{"formula": "a-GaZnO (Ga:Zn = 2:1)", "case": "O atom (bonded to 2 Ga and 1 Zn; 2.65 Å from the defect) at interstitial H (charge +1; as a hydroxyl; nearest metals Ga at 2.4 Å, Zn at 2.5 Å, Ga at 2.6 Å, Ga at 3.0 Å and Ga at 3.1 Å)", "xc": "r2SCAN meta-GGA", "remark": "such values missed their lab check; a learned potential made the glass", "¹⁷O quadrupole coupling constant (C_Q) [MHz]": 5.96, "quadrupolar asymmetry parameter ηQ": 0.32}